Computed values

compound  case  method  remark  ⁶⁷Zn quadrupolar coupling constant C_Q [MHz]  quadrupolar asymmetry parameter η_Q
amorphous InGaZnO4 of low density (5.24 g/cm³)  Zn atom (bonded to 4 O; 3.10 Å from the defect) at interstitial H (charge +1; as a hydroxyl; nearest metals Ga at 2.5 Å, Zn at 2.7 Å, In at 2.9 Å, Ga at 3.0 Å and In at 3.0 Å)  r2SCAN  such values missed their lab check; a learned potential made the glass  26.3  0.08